DFT results

[HSE06] B2 thallium monochloride: ε∞ = 4.61 [measured: electronic permittivity 5 (low temperature)]
[HSE06] rock-salt lead monoselenide, lattice parameters and atomic positions from r2SCAN+rVV10 (remark: on the structure from r²SCAN+rVV10): ε∞ = 16.6 [measured: electronic permittivity 24 (cubic)]
[HSEsol] gadolinium orthoaluminate perovskite: ε∞ = 3.95
[PBE+D3] beta-silver orthomolybdate (remark: D3 may have made this false): ε∞ = 5.29
[PBE0] BaY2ZnO5 (Pnma): ε∞ = 3.96
[HSE06] cobaltous bromide (P-3m1, #164), at the r2SCAN+U+rVV10 geometry (remark: on the structure from r²SCAN+U+rVV10): ε∞ = 4.05
[r2SCAN with independent particles and HSE06's gap] fersmite (calcium metaniobate), r2SCAN-optimized structure: ε∞ = 4.39
[PBE+D3] zinc chromite (Fd-3m, #227): ε∞ = 6.07
[revPBE+D3] Ca3Al2Si3O12 garnet: ε∞ = 3.22
[r2SCAN] Cs2W3O9(TeO3) (P63, #173): ε∞ = 4.09
[PBEsol+U] double perovskite Ba2YbTaO6 (remark: on the crystal relaxed again in that): ε∞ = 4.76
[revPBE+D3] stibiocolumbite (NbSbO4): ε∞ = 6.24